Simulation summary

DFT-r2SCAN predicts that the (001) surface of FeCo4Ni7 (P-1) has a ΔE_F* (r2SCAN) of -0.703 eV. DFT-r2SCAN gives the (121) face of tetragonal Cu5Au4Al (P4/m) (slab: large) a ΔE_F* (r2SCAN) of -1.28 eV. DFT-r2SCAN gives NbNiOs (P63/mmc) (remark: −2.13 eV on another face) a ΔE_F* (r2SCAN) of -1.723 eV. DFT-r2SCAN gives tetragonal Zr3Si (P4_2/n) (remark: −3.30 eV on another face) a ΔE_F* (r2SCAN) of -3.031 eV. DFT-r2SCAN predicts that the (110) face of tetragonal ZrTi2Ga4 (I4/mmm) (slab: large) has a ΔE_F* (r2SCAN) of -2.095 eV. DFT-r2SCAN gives the (010) face of orthorhombic FeCo6Al5 (Cmmm) a ΔE_F* (r2SCAN) of -0.978 eV. DFT-r2SCAN predicts that the (100) face of cubic HfZr3O (Pm-3m) has a ΔE_F* (r2SCAN) of -2.787 eV. DFT-r2SCAN predicts that the (10-11) face of hexagonal ZrTi2 (P6/mmm) has a ΔE_F* (r2SCAN) of -2.942 eV. DFT-r2SCAN predicts that the (101) face of monoclinic Ni2CrSe4 (C2/m) (slab: large) has a ΔE_F* (r2SCAN) of 0.658 eV. DFT-r2SCAN predicts that the (113) surface of Hf2AlGe3 (Amm2) (slab: large) has a ΔE_F* (r2SCAN) of -2.175 eV. DFT-r2SCAN gives the (110) face of orthorhombic Ti3O5 (Cmcm) (slab: large) a ΔE_F* (r2SCAN) of -2.018 eV. DFT-r2SCAN gives the (001) face of tetragonal Hf2Ag (I4/mmm) a ΔE_F* (r2SCAN) of -2.042 eV. DFT-r2SCAN predicts that the (100) surface of Zr5O2 (C2/c) has a ΔE_F* (r2SCAN) of -3.043 eV. DFT-r2SCAN gives the (001) face of tetragonal LaTa2Ir2 (I4/mmm) a ΔE_F* (r2SCAN) of -2.095 eV. DFT-r2SCAN predicts that the (110) surface of B2 HfRu (Pm-3m) has a ΔE_F* (r2SCAN) of -2.257 eV. DFT-r2SCAN gives the (010) surface of HfTi3N2 (Amm2) a ΔE_F* (r2SCAN) of -3.423 eV.